| Formula | Space group | System | Method | Remark | Result |
|---|---|---|---|---|---|
| Sc2Te3 | C2/m | (010) surface, 12.2 Å film | HSEsol | - | theoretical energy band gap 1.26 eV |
| rock-salt CrN | Fm-3m | - | PBEsol+DMFT | not the ground state | highest long-lived on-site d-electron moment in the paramagnetic (PM) phase 2.636 μB; largest unscreened (instantaneous) d-shell local moment 2.893 μB |
| delta-WN | P-6m2 | Ag substituting for W, 1 in 18 | HSE12s | doubtful: the cell isn't fully relaxed | density of states N(E) averaged over approximately EF ± 0.4 eV 0.307 states/eV per atom |
| Ca2Ir2Al3 | C2/m | neutral Ca vacancy, 28-atom cell | LDA | - | density of states N(E) averaged over approximately EF ± 0.4 eV 0.489 states/eV per atom |
| stannite Cu2CdSnS4 | I-42m | Ge substituting for S, 1 in 16 | MACE-MPA-0 (machine-learned potential) | - | substitution energy E_sub 1.57 eV |
| orthorhombic Ni3Sr2 | Immm, No. 71 | - | PBEsol | - | θD^el 270.9 K |
| tetragonal Nb4O5 | P42/nmc, No. 137 | substitutional N impurity at the O site (site 1 of 2), 5% N doping | r2SCAN | - | density of states N(E) averaged over approximately EF ± 0.4 eV 0.327 states/eV per atom |
| hexagonal Hf2As (10-10) | P-62m, No. 189 | 12.5 Å thick film | HSE12 | - | theoretical energy band gap 0.00 eV |
| monoclinic Ni5Pd2Co | C2/m, No. 12 | - | EAM (force field) | - | atomic volume 12.3 A^3/atom |
| wurtzite ZnTe | - | substitutional Mg impurity at the Zn site, sublattice concentration 1/18 | HSE06 | - | substitution energy E_sub -0.77 eV |
| SiGeC2 | Cm | - | PET-OMat-S (machine-learned potential) | - | atomic volume 11.3 A^3/atom |
| Cd4Hg2SSe5 | R3 | neutral Hg vacancy (site 2 of 2), 24-atom cell | r2SCAN | - | mean outward displacement of first-shell atoms from the defect site -0.186 Å; largest displacement of a host atom 0.205 Å |
| Nb3Mo2 | I4/mmm | - | r2SCAN | - | density of states N(E) averaged over approximately EF ± 0.4 eV 0.806 states/eV per atom |
| rhombohedral SnZnS3 | R-3, No. 148 | - | PBEsol+D3 | - | harmonic mean of the directional hole effective masses 0.534 m₀ |
| SnSSe | C2/m | sheet, 2 layers | r2SCAN+D3(BJ) | - | ionisation energy 6.45 eV |
| CdHg4Se2Te3 | R3m | - | MACE-MPA-0 (machine-learned potential) | - | atomic volume 34.6 A^3/atom |